{"compound": "CuCNSe", "space_group": "P63mc", "method": "DFT (LDA)", "orientationally averaged electronic relative permittivity ε_r,∞": 4.969, "directionally averaged long-wavelength refractive index": 2.229, "refractive index difference n_e − n_o": 0.393}
{"compound": "rhombohedral MoPd₄", "space_group": "#166", "system": "-1.5% (0001) biaxial strain", "method": "DFT (LDA)", "density of states within about 0.2 eV of the Fermi energy [states/eV per atom]": 1.315}
{"compound": "monoclinic ordered NaTlSe₂.₅S₀.₅", "space_group": "#8", "method": "DFT-PBEsol", "electron effective mass [m₀]": 0.27}
{"compound": "rhombohedral CaPdAuZn", "space_group": "#160", "method": "r2SCAN+SOC", "atomic volume [Å3/atom]": 20.4}